Crystal	Theory	Remark	Electronic permittivity of the film along the normal
cubic gold(100) with a cubic barium zirconate (100) overlayer	r2SCAN+rVV10	this method missed its lab check	4.51
cubic niobium nitride (100) with a tetragonal hafnium oxide (001) (distorted by relaxation) overlayer	r2SCAN+rVV10	this method missed its lab check	4.62
Pnma SrZrO3(010) on P-6m2 WN(10-10)	r2SCAN+rVV10	this method missed its lab check	4.25
cubic iridium(111) with a tetragonal lanthanum oxyfluoride (101) overlayer	r2SCAN+rVV10	this method missed its lab check	3.42
tetragonal titanium aluminide (101) with a monoclinic HZO(10-2) overlayer	r2SCAN+rVV10	this method missed its lab check	4.85
hexagonal titanium(10-10) with a cubic barium zirconate (100) overlayer	r2SCAN+rVV10	this method missed its lab check	4.53
orthorhombic SRO(010) with an orthorhombic strontium hafnate (010) overlayer	r2SCAN+rVV10	this method missed its lab check	4.09
tetragonal iridium oxide (100) with an orthorhombic yttrium orthoaluminate (001) overlayer	r2SCAN+rVV10	this method missed its lab check	3.94
Pbam PbZrO3(001), distorted by relaxation, on P-6m2 WN(10-12)	r2SCAN+rVV10	this method missed its lab check	5.73
silicon(111) with a silica overlayer, slab 1 of 3	r2SCAN+rVV10	not checked against measurements	2.38
cubic platinum(100) with a cubic barium zirconate (100) (distorted by relaxation) overlayer	r2SCAN+rVV10	this method missed its lab check	4.51
cubic nickel monoaluminide (110) with an orthorhombic strontium zirconate (001) overlayer	r2SCAN+rVV10	this method missed its lab check	4.28
cubic tantalum(111) with a rhombohedral alumina(0001) overlayer	r2SCAN+rVV10	this method missed its lab check	3.09
cubic iridium(111) with a cubic zirconia(111) (distorted by relaxation) overlayer	r2SCAN+rVV10	this method missed its lab check	5.18
monolayer tin disulfide with a cubic boron nitride (110) overlayer	r2SCAN+rVV10	this method missed its lab check	4.47
cubic copper(100) with a trigonal calcium hydroxide (0001) overlayer	r2SCAN+rVV10	this method missed its lab check	2.49